gaseous Y(OAc)3
functional: PBE0-D3(BJ)
Y-O internuclear separation (center-ligand): 2.282 Å
IAO net atomic charge on the central yttrium atom: 1.58 e
net atomic charge of the central yttrium atom by Bader partitioning: 2.32 e